Calculated properties

According to r2SCAN, Ag1 Ni1 Si4 (space group P4/mmm, no. 123) ((001) in-plane biaxial strain of -3%) has a mean density of states in a window of roughly ±0.2 eV centred on E_F of 0.367 states/eV per atom. At the LDA level, InSnTe2 (space group P4/mmm) (+1% biaxial strain in the (001) plane) shows a minimum optical phonon frequency ω_min at the Γ point (imaginary modes negative) of 32.07 cm-1.